DFT results

Compound  Space group  System  Method  Remark  Result
Ta2SiC  R-3m, no. 166  -  PET-MAD-S 1.6 (machine-learned potential)  doubtful: the cell is unstable against strain in DFT  B0 207 GPa
AgCuZnSiSe4  I-4, no. 82  -  PET-OMat-S (machine-learned potential)  -  Voigt–Reuss–Hill shear modulus 21.66 GPa; Hill-averaged Young's modulus 57.62 GPa; second-order elastic constant C11 75.26 GPa; second-order elastic constant C12 44.01 GPa; second-order elastic constant C13 48.48 GPa; second-order elastic constant C33 76.06 GPa
Nb2Rh  I4/mcm, no. 140  -  HSE06 hybrid DFT  -  calculated band-gap energy 0.0 eV
Zr2Mg3Ge  Pmm2, no. 25  -  DFT (PBEsol)  -  min. optical phonon freq. at Γ (imag. as negative) -28.76 cm^-1
HfVS2Se2  C2/m, no. 12  -  r²SCAN+rVV10  without LO-TO splitting  maximum zone-center phonon frequency (no LO-TO splitting) 336 cm^-1
MgYZn2Pb  I-4m2, no. 119  -  r²SCAN-L  -  volume per atom 22 A^3/atom
Mg2ScAg  P4mm, no. 99  -  DFT (PBEsol)  -  second-order elastic constant C13 47.77 GPa; second-order elastic constant C33 61.24 GPa; second-order elastic constant C44 46.58 GPa; free-carrier plasma energy averaged over all directions 4.494 eV; Drude ħω_p (ab-plane component) 4.470 eV; bare c-axis plasma frequency ωp,c 4.541 eV
CuAlI4  I-4  -  N12  -  B0 4 GPa
Mg2Cu3Sb  P-3m1  -  DFT-LDA  -  density of states within about 0.2 eV of the Fermi energy 0.293 states/eV per atom
BaSbAsO6  P312  at 4 GPa  r2SCAN meta-GGA  -  min. optical phonon freq. at Γ (imag. as negative) 104.6 cm^-1
V7Cr  I4/mmm, no. 139  (001) in-plane biaxial strain of +1.5%  DFT-LDA  -  density of states within about 0.2 eV of the Fermi energy 1.643 states/eV per atom
ordered BaS0.25Se0.75  Cmmm, no. 65  (100) in-plane biaxial strain of +2.4%  DFT (PBEsol)  -  static dielectric constant 16